Simulation summary

formula	space group	theory	remark	alloy formation enthalpy from the R3 parent compounds Ba3La4O9 and Sr3La4O9 [meV per atom]
Ba1 La4 O9 Sr2	R3	WC	doubtful: it includes the strain energy of another functional's geometry	0.086